A surface Hf atom (bonded to 6 O, and to I of the adsorbate; 1.9 Å below the adsorbate-free surface's top heavy atom; one of 2 alike) beside the adsorbed product of the step O-H* + HfI4 → O-HfI3* + HI on hydroxylated (-111) face of monoclinic-phase HfO2 bearing 2.3 terminal and 2.3 bridging OH groups per square nanometer (at a coverage of 0.76/nm²) was studied in r2SCAN+rVV10 (remark: the product may have lower forms), where its minimum Hf–O bond length equals 2.01 Å, its maximum Hf–O bond length equals 2.30 Å and its Hf–I bond length to the adsorbate equals 3.29 Å.